First-principles data

amorphous indium gallium zinc oxide with an atomic ratio of In:Ga:Zn = 3:1:1, O atom (neighbours Zn at 1.89 Å (which has 3 O), In at 2.20 Å (6 O), In at 2.23 Å (6 O), In at 2.25 Å (6 O)), no defects, quench #5, broadening = 1 eV, energy calibrated to expt. ZnO peak by r2SCAN with half a core hole (remark: such values missed their lab check; a learned potential made the glass) => photon energy at which the O K-edge absorption cross section first reaches 0.25 Mb 532.10 eV, spectral centroid Ec of the oxygen K-edge absorption in the range 528 to 548 eV 538.04 eV, O K-edge XANES peak energy (peak 1 of 2) 534.5 eV, position of the 2nd of 2 oxygen K-edge absorption peaks 539.2 eV